r²SCAN run on Tb2FeNiC2 (space group P42/mcm) (remark: 4f moments left out) finished: magnetic moment per atom = 0.00 μ_B/atom
r²SCAN+U+rVV10 run on FeZnOCl₃ (space group Pmmn, orthorhombic) finished: magnetic moment per atom = 0.00 μ_B/atom
r²SCAN+rVV10 run on AlGa₂SbTe₆ (space group P1̄, triclinic) finished: magnetic moment per atom = 0.00 μ_B/atom
r²SCAN run on Cs₂HgTe₂O₆ (space group C2/m, monoclinic) finished: magnetic moment per atom = 0.00 μ_B/atom
r²SCAN run on Fe7CoRh6 (space group P4/mmm) finished: magnetic moment per atom = 2.23 μ_B/atom
r²SCAN run on Sc₉B (space group P6₃22, hexagonal) finished: magnetic moment per atom = 0.61 μ_B/atom
r²SCAN+rVV10 run on Ru₃S₅F₂ (space group Pca2₁, orthorhombic) (remark: the magnetic order is undecided) finished: magnetic moment per atom = 0.00 μ_B/atom
r²SCAN run on Co₂CrNb (space group Cmcm, orthorhombic) finished: magnetic moment per atom = 1.28 μ_B/atom
r²SCAN+U+rVV10 run on Pd₂NiO₅ (space group P1̄, triclinic) finished: magnetic moment per atom = 0.00 μ_B/atom
r²SCAN run on K3MnGa2O6(OH)4 (space group P1) finished: magnetic moment per atom = 0.00 μ_B/atom
r²SCAN run on CrV₈Hf₃ (space group P3m1, trigonal) finished: magnetic moment per atom = 0.36 μ_B/atom
r²SCAN+D4 run on TeS (space group P3₁21, trigonal) finished: magnetic moment per atom = 0.00 μ_B/atom